First-principles data

[r2SCAN] H_i in a-In-Ga-O (In:Ga = 2:1), charge -1, as a hydroxyl whose O is bonded to Ga at 1.94 Å, In at 2.33 Å, In at 2.62 Å, with the next O 1.49 Å from H (remark: a learned potential made the glass; this method's wavenumbers just missed their lab check): ν_O-H (harmonic) = 2724 cm⁻¹, length of the O–H bond = 1.012 Å, Bader charge of the hydrogen atom = 0.62 e